Computed values

Formula & System & Functional & Remark & Aluminum-27 nuclear quadrupole coupling eQV_zz/h [MHz] & net unpaired spin inside the atomic Voronoi polyhedron [electrons] \\
\hline
2H-AlN & Sb$_{\mathrm{N}}$, charge +3, spin 3/2, about C3v symmetry, nucleus: Al with 4 N at 1.85 to 1.91 Å, 4.93 Å from the atom with the most spin, mean of 6 alike & DD-PBE0 on HSE06 geometries & the ground state is unsure & -5.28 & 0.007 \\